## NaPbInTe3 (P21/m)
r2SCAN+rVV10 results
energy above the ground-state hull: 76 meV per atom
E_coh: 2.97 eV/atom
density ρ: 5.39 g cm⁻³
formation energy with SOC: -0.543 eV/atom

## Fr2NaLuI6 (Fm-3m)
r2SCAN+rVV10 results
energy above the ground-state hull: 4 meV per atom
density ρ: 5.34 g cm⁻³
formation energy with SOC: -1.622 eV/atom